With r²SCAN, we obtain for Nb₃Fe₈In (P3m1) a calculated band gap of 0.00 eV.

With HSE, we obtain for NaCaHgSb (F-43m) a calculated band gap of 0.67 eV.

Calculations on TlSrSBr (R3m) with HSE yield a calculated band gap of 3.41 eV.

With r²SCAN, we obtain for Y3Ag8 (C2/m) a calculated band gap of 0.00 eV.